Compound; Space group; System; Theory; Remark; Result; experiment
Hf3S5Se; P3m1; neutral native Hf interstitial, 36-atom cell; DFT (LDA); -; max. atomic spin moment ms 0.001 μ_B; -
PtTe2; P-3m1; -; DFT-PBE; doubtful; density of electronic states g(E) within roughly 0.4 eV on either side of the Fermi level 0.375 states/eV per atom; -
Li2VO2F; C2/m; (100) surface, 8.8 Å film; hybrid DFT (HSE06); -; work function Φ 3.28 eV; -
Bi2Te3; R-3m; Pb substituting for Bi, 25% Pb; PBE+D3(BJ); -; "a-axis length 4.357 Å; average distance from the dopant site to its 6 nearest neighbors 3.190 Å; change in average atomic volume -1.138 %"; -
rock-salt ZrC; Fm-3m; -; DFT-PBEsol; -; "a-axis length 4.668 Å; theoretical density 6.742 g/cm^3; average nearest-neighbor distance 2.334 Å; closest atom–atom distance 2.334 Å"; a = 4.685 Å, density 6.7 g/cm³ (ceramic, bulk density)
orthorhombic AgF2; -; 2D form, 2 layers; revPBE+D3(BJ); -; density of electronic states g(E) within roughly 0.2 eV on either side of the Fermi level 0.619 states/eV per atom; -
CoSbS; Pbca; (001) face, 11.5 Å film; DFT-PBEsol; -; "average nearest-neighbor distance 2.246 Å; z_max − z_min of the slab's atomic positions 9.729 Å; closest atom–atom distance 2.047 Å"; -
LiAg2; P-3m1; (0001) face, 6.9 Å film; DFT-PBEsol; -; surface energy 0.96 J/m2; -
TiTaVSi6; P2; -; DFT-PBEsol; -; density of electronic states g(E) within roughly 0.4 eV on either side of the Fermi level 0.319 states/eV per atom; -
TiSiC2; Cm; P substituting for C (site 8 of 8), 1 in 24; DFT (LDA); -; "total spin magnetic moment of the cell 0.929 μ_B; max. atomic spin moment ms 0.184 μ_B"; -
GeP; C2/m; 2D form, 3 layers; DFT (LDA); -; ionization potential 4.84 eV; -
Ti2SSe3; P3m1; I-on-Se substitution (site 2 of 3), 1 in 12; PET-MAD-S 1.6 (machine-learned potential); doubtful: it includes the strain energy of another functional's geometry; substitution energy E_sub 0.29 eV; -